DFT results

r2SCAN+U predicts that Li2CrV3O8 (lithium chromium vanadium oxide) (space group #12) has a mean atomic volume of 10.1 Å³/atom.
HSE06 predicts that BaMg2F6 (barium magnesium fluoride) (space group #162) has a calculated band gap of 9.08 eV.
r2SCAN+rVV10 predicts that Mg5CdAs4 (magnesium cadmium arsenide) (space group #156) has a formation energy from the elements of -0.66 eV per atom.
r2SCAN gives KIrTe2 (space group R-3m) a compression modulus of 49 GPa.
r2SCAN (on a learned potential's structures, which DFT didn't relax again where its forces were small, with any size correction from that potential's own relaxations) predicts that NaRhGeO4 (space group #91) (ion: Na, by: vacancy, directions: 1) has a Na vacancy migration barrier of 0.16 eV.
PBE predicts that the Th-Mn-Ni-Cu compound ThMn2Ni2Cu (space group #191) has a density of 9.46 g/cm^3, an energy relative to competing phases of 105 meV/atom, an atomisation energy per atom of 4.66 eV per atom and a DOS at the Fermi level of 0.63 per eV per atom.
an optimally tuned hybrid with spin-orbit coupling predicts that K2CaZrSe4 (potassium calcium zirconium selenide) (space group #12) has a calculated band gap of 2.12 eV.
HSE06 gives cadmium germanium nitride (space group #122) a calculated band gap of 2.06 eV.